## indium gallium aluminum phosphide (In₂GaAl₃P₆) (P4̄m2)
PET-OMAD-S+D3(BJ) (machine-learned potential) results
lowest optical phonon at the zone centre (negative if imaginary): 50.21 cm⁻¹
mean lattice thermal conductivity at 300 K: 25.09 W/(m K)
lattice thermal conductivity across the c axis at 300 K: 29.08 W/(m K)
lattice thermal conductivity along the c axis at 300 K: 17.11 W/(m K)
mean lattice thermal conductivity at 300 K with a single isotope of each element: 25.23 W/(m K)

## Sn₄Te₃S₂Se₃ (Cm)
rVV10 results
mean distance from S to its 3 nearest neighbours: 2.692 Å
mean distance from Te to its 3 nearest neighbours: 2.984 Å

## BeZnSnSiP₄ (I4̄)
PET-MAD-S 1.6 (machine-learned potential) results
remark: without LO-TO splitting
highest zone-center phonon: 529 cm-1

## Ti₄SbN₂S (P6̄m2)
DFT (LDA) results
volume: 12.7 Å³/atom